Task: estimate the r2SCAN+rVV10 result for ThOTe (space group P4/nmm, no. 129) (at 600 K).
Answer: median group velocity of heat-carrying phonons along the direction of highest thermal conductivity 1.7 km/s and median heat-carrier lifetime in the most thermally conductive direction 4.5 ps

Q: What does r2SCAN+rVV10 give for TeSe (space group P1, no. 1) (at 300 K)?
A: The median group velocity of heat-carrying phonons along the direction of highest thermal conductivity is 1.6 km/s and the median heat-carrier lifetime in the most thermally conductive direction is 13 ps.

Q: What does r2SCAN+rVV10 give for GaSe$_{2}$ (space group P$\bar{1}$, no. 2) (at 300 K)?
A: The median group speed of heat-carrying modes in the direction of poorest heat conduction is 0.87 km/s and the median lifetime of phonons carrying heat along the worst-conducting direction is 24 ps.

Task: estimate the DFT (r2SCAN) result for Sn$_{2}$K$_{2}$Si$_{2}$O$_{7}$ (space group P$\bar{3}$m1, no. 164) (at 300 K).
Answer: median group velocity of heat-carrying phonons along the direction of highest thermal conductivity 2.3 km/s and median heat-carrier lifetime in the most thermally conductive direction 7.5 ps